Computed values

Q: What does r²SCAN give for O vacancy with 2 added H atoms near the amorphous HfO$_2$/amorphous InGaZnO$_4$ interface (0.0 Å into the amorphous HfO2 from interface 1) (remark: one site in one model; shallow levels aren't counted; the passivant doesn't stay bonded at the defect; includes a wider rearrangement of the stack; its depth differs with its charge)?
A: The thermodynamically stable charge state for all Fermi levels in the gap of amorphous InGaZnO$_4$ is 4 e.

Q: What does rev-vdW-DF2 give for the reaction PF2O* → PF2* + O* on Rh(211) (remark: not checked against measurements)?
A: The ΔE$_{rxn}$ (species adsorbed separately) is 0.32 eV.

Q: What does RPBE ΔSCF on r2SCAN+rVV10 geometries give for an O atom (bonded to H and C, and to Al of the surface; donating an H bond to O) of intact adsorbed acetylacetone (enol) on clean Al(111) (coverage 0.91 per nm²) (remark: not checked against measurements)?
A: The core-level O 1s binding-energy shift (relative to O bonded to H and C in gaseous Hacac, after adding the adsorbate-free surface's work function) is -1.67 eV.

Q: What does DD-r2SCAN give for niobium on the aluminum site (NbAl) in α-Al$_2$O$_3$ (R$\bar{3}$c) (in its lowest form at each charge) (remark: the supercell may bias an open shell's anisotropy; not checked against measurements)?
A: The rate of change of formation energy with (001) in-plane biaxial tensile strain at charge 0 is -316 meV/% and the strain coefficient of the formation energy for uniaxial stress along [100], tension positive, charge state q = 0 is -111 meV/%.